With TASK, we obtain for MgIn2Se2Te2 [C2] a conduction-band effective mass of 0.28 mₑ.
With DFT (PBEsol), we obtain for Tl2Ga3P3S3 [Pm] (remark: doubtful) a mean high-frequency relative permittivity of 10.15 and a n_∞ (orientational average) of 3.186.
With r2SCAN meta-GGA, we obtain for Mg2SSe [P-4m2] (on the lattice of Pt2SSe) a calculated band gap of 0.16 eV.
With HSE06+D3(BJ), we obtain for GeSiC2 [P-6m2] (+1% uniaxial strain along [11-20]) a calculated minimum direct band gap of 2.303 eV, an E(ε) − E(0) of 2.004 meV per atom and a uniaxial stress (tension positive) of 4.612 GPa.
With DFT-LDA, we obtain for YTi2Ge2 [I4/mmm] an atomic volume of 18.2 A^3/atom.
Calculations on PdGeSi [I4mm] with vdW-DF-cx yield a formation energy per atom of -0.10 eV/atom.
With DFT (PBEsol), we obtain for Ca2CdTe3 [P-3m1] (on the lattice of Ca2MgTe3) (remark: doubtful: two programs disagree under PBEsol) a signed birefringence (n_ε − n_ω) of -0.046.
With AM05, we obtain for Pt5InGe [P4/mmm] a calculated band gap of 0.00 eV.
Calculations on SrZnSn [P63/mmc] with r2SCAN+SOC yield an atomic volume of 28.2 A^3/atom.
Calculations on BaSi3In [Fmm2] with DFT (PBEsol) yield a density of electronic states g(E) within roughly 0.4 eV on either side of the Fermi level of 0.351 states/eV per atom.
Calculations on Cs4Cd2Se3S [Cm] with HSE06 hybrid DFT yield a formation energy per atom of -1.13 eV/atom.
Calculations on B19 TiPd (+1.2% biaxial strain in the (100) plane) with HSE06 hybrid DFT yield a lowest optical phonon frequency at Γ (imaginary shown as negative) of 78.84 cm-1.
With PET-OMat-S (machine-learned potential), we obtain for ZrTiNb4Mo6 [C2/m] a lowest optical phonon frequency at Γ (imaginary shown as negative) of 121.7 cm-1.
Calculations on MoN [P63/mmc] (-2.4% biaxial strain in the (11-20) plane) with r2SCAN meta-GGA yield a density of electronic states g(E) within roughly 0.2 eV on either side of the Fermi level of 0.357 states/eV per atom, an E(ε) − E(0) of 29.07 meV per atom and a direction-averaged in-plane stress σ_ip (positive for tension) of -19.88 GPa.
With PET-OMat-S (machine-learned potential), we obtain for WCuIrRh [I-4m2] an elastic modulus C44 of 147.6 GPa, an isotropic Poisson ratio (VRH) of 0.309, a v_L (polycrystal) of 5.147 km/s, a transverse sound velocity v_t of the polycrystalline aggregate of 2.707 km/s and a Θ_D (elastic) of 373.1 K.
Calculations on Hf2NbV5S12 [P1] with MACE-MPA-0 (machine-learned potential) yield a formation energy per atom of -0.92 eV/atom.